DFT results

orthorhombic SnFeSe₃ (Cccm) | r²SCAN+rVV10 | density 5.49 g/cm³ | energy above competing phases 87 meV/atom | cohesive energy 3.64 eV/atom | states at Fermi level 0.23 per eV per atom
monoclinic Ir₂Au₂Te₅ (C2/m) | r²SCAN+rVV10 | volume 24.4 Å³/atom
CuGaMo2O8 (P2/c) | r²SCAN | density 5.90 g/cm³ | cohesive energy 5.29 eV/atom
triclinic BiTe₂ (P1), NM calculation | r²SCAN+rVV10 | computed least direct gap 0.24 eV
tetragonal Pt₅Fe₂Hf (I4/mmm) | r²SCAN | energy of formation -0.71 eV/atom
monoclinic GaSiO₂ (P2₁/c) | r²SCAN | density 3.47 g/cm³ | energy above competing phases 275 meV/atom | cohesive energy 5.29 eV/atom
monoclinic AuMgYO₃ (C2/m) | r²SCAN | volume 15.8 Å³/atom
Nb3Mn3BeSi2 (P-62m), (21-31) surface | r²SCAN | surface energy 2.51 J/m2
Cs4Sb2IBrCl10 (Cmmm), (111) surface | r²SCAN | surface energy 0.11 J/m2
Bi2Sb2Se3 (R-3m), (0001) surface | r²SCAN+rVV10 | surface energy 0.19 J/m2
monoclinic SnHfBaTe₅ (C2/m) | r²SCAN | energy of formation -0.86 eV/atom
alpha-B₂O₃ | r²SCANh | net moment 0.00 μB/atom